Formula & Space group & Theory & Remark & C11 [GPa] & C12 [GPa] & C13 [GPa] & C33 [GPa] & C44 [GPa] & C66 [GPa] \\
\hline
Sr2OSe & P4/nmm & r2SCAN+rVV10 & elastically unstable & 48.6 & 101 & 21.3 & 108 & 18.1 & 45.6 \\